DFT results

Compound  Symmetry  Case  Theory  Remark  Result  observed
trigonal Cu$_2$IrLa$_4$Si$_3$HCl  P3m1  -  PBEsol, for its lowest face  -  surface energy 0.42 J/m²; work function 3.49 eV  -
hexagonal InFeZn$_2$O$_5$  P6$_3$/mmc  -  HSE06  -  volume 12 Å³/atom  -
Ca6Cu22Cd  Fm-3m  -  r2SCAN  -  volume 16 Å³/atom  -
tetragonal AlIr$_6$Co  P4/mmm  (112)-oriented surface  RPBE  -  adsorption energy of H by RPBE -0.39 eV; adsorption energy of OH by RPBE 0.21 eV; adsorption energy of H less that of OH by RPBE -0.60 eV  -
orthorhombic Pd$_2$Rb  Cmcm  -  r2SCAN  -  bulk modulus 57 GPa  -
monoclinic Cr$_2$Mo$_3$O$_{12}$ (chromium molybdate)  C2/c  -  r2SCAN  -  net moment 0.0 μB/atom  -
A15 Nb$_3$Sb  -  (321)-oriented surface  r2SCAN  -  surface energy 2.1 J/m2  -
tetragonal Mo$_4$V$_2$Ti$_{10}$N$_{15}$  I4/mmm  -  r2SCAN  -  largest atomic moment 1.07 μB; magnetisation 0.04 T; size of the spin polarisation at Fermi level 6 %; lead of parallel spins over the best other order 16 meV per magnetic atom  -
rhombohedral Y$_3$As$_5$O$_{12}$  R3  (01$\bar{1}$2)-oriented surface  r2SCAN  -  surface energy 0.8 J/m2  -
Sc4CoNi4Si  P4/m  -  r2SCAN  -  density 5.71 g/cm³; cohesive energy 4.86 eV/atom; states at Fermi level 0.54 per eV per atom  -
PdHf2Te4  P3m1  -  r²SCAN+rVV10  -  density 8.13 g/cm³; cohesive energy 4.73 eV/atom; states at Fermi level 0.259 per eV per atom  -
hexagonal ScN (scandium nitride)  P6$_3$/mmc  without spin polarization  r²SCAN+rVV10  -  density 4.29 g/cm³; cohesive energy 6.67 eV/atom  ScN (phase not stated): density = 4.21 g/cm³ (theoretical density, cubic); ScN (rock-salt, Fm-3m): cohesive energy = 6.7 eV per atom
hexagonal Mo$_3$Ti$_2$HfC$_6$  P6$_3$/mcm  -  r2SCAN  -  shear modulus 213 GPa; Young's modulus 520 GPa  -
orthorhombic Au$_6$NiLi  Pmmm  (101)-oriented surface  r2SCAN  on the first side of (101), next to Au and Ni  barrier to splitting adsorbed H2 in r2SCAN 0.30 eV; energy of H2's fragments side by side in r2SCAN -0.28 eV; transition-state energy for splitting H2 in r2SCAN -0.04 eV  -
LiTaAl2  P4/mmm  (001) surface  r2SCAN  -  surface energy 1.0 J/m2  -
monoclinic Ta$_7$S$_{12}$  C2/m  -  r²SCAN+rVV10  -  density 7.78 g/cm³; energy above competing phases 17 meV/atom; cohesive energy 6.26 eV/atom; states at Fermi level 0.39 per eV per atom  -